Calculated properties

ZrO2 (polar orthorhombic Pca2₁) doped with Sc on 6.25% of the cation sublattice and charge-balanced by vacancies on 1.56% of O sites, (111) film, biaxial strain ε = +1%, one quasi-random cation arrangement in a Zr30Sc2O63 cell; r2SCAN+rVV10; average AIM (Bader) charge of Sc: 2.12 e; average AIM (Bader) charge of Zr: 2.69 e; average AIM (Bader) charge of O: -1.35 e